r2SCAN predicts that a neutral Se interstitial in Ca5MnSe6 (#12) (36-atom cell, from the pure elements) has an energy of formation of 1.75 eV. PBEsol gives a neutral La vacancy (18-fold site) in La3Ag5Zn6 (#12) (28-atom cell, from the pure elements) an energy of formation of 2.77 eV.